Crystal; Symmetry; measured; Functional; Result
Y2WIr3; No. 194; -; r²SCAN; "CIE 1976 lightness 78; CIELAB red-green coordinate a* -2; b* 2; chroma C* 2"
AgCu4F7; No. 44; -; HSE; computed smallest direct gap 1.59 eV
Y8FeIn3; No. 186; -; r²SCAN; "Y 4d PDOS per atom integrated over occupied states 2.0; E_F-referenced center of mass of the occupied Y 4d partial DOS -1.32 eV; Fe 3d PDOS per atom integrated over occupied states 6.7; E_F-referenced center of mass of the occupied Fe 3d partial DOS -2.11 eV; In 5s PDOS per atom integrated over occupied states 1.2; E_F-referenced center of mass of the occupied In 5s partial DOS -5.72 eV"
CrCo5Ga4; No. 123; -; r²SCAN; "magnetization 0.41 T; spin polarisation at the Fermi level 53 %"
V2Mn4GeSi; P4/mmm; -; r²SCAN; net magnetic moment μ 1.22 μB/atom
CaAuIn; No. 194; -; r²SCAN; "Au 5d PDOS per atom integrated over occupied states 9.7; E_F-referenced center of mass of the occupied Au 5d partial DOS -4.64 eV; In 5s PDOS per atom integrated over occupied states 1.5; E_F-referenced center of mass of the occupied In 5s partial DOS -5.52 eV; In 5p PDOS per atom integrated over occupied states 2.8; E_F-referenced center of mass of the occupied In 5p partial DOS -2.17 eV"
C19H24N4O2; No. 1; -; HSE; computed electronic band gap 4.86 eV
MgZrRh; No. 62; -; r²SCAN; "shear modulus G 41.8 GPa; Young's modulus of elasticity 112 GPa; Poisson's ratio ν 0.33; mass per unit volume 6.66 g/cm³; K 112 GPa; universal anisotropic index 0.17"
Ag5AtF4; No. 12; -; r²SCAN; DOS(E_F) 0.017 per eV per atom
In2Hf3Se6; No. 12; -; r²SCAN+rVV10; ΔH_f -1.16 eV/atom
CuCrSnS4; Imma; CuCrSnS4 (cubic, Fd-3m): density 4.51 g/cm³; r²SCAN; "shear modulus G 45.5 GPa; Young's modulus of elasticity 116 GPa; Poisson's ratio ν 0.28; mass per unit volume 4.55 g/cm³; K 87.8 GPa; universal anisotropic index 0.27"
cubic Rb2KYF6; -; -; r²SCAN; "F 2p PDOS per atom integrated over occupied states 5.7; centre of gravity of the occupied F 2p states with respect to the top of the valence band -0.58 eV"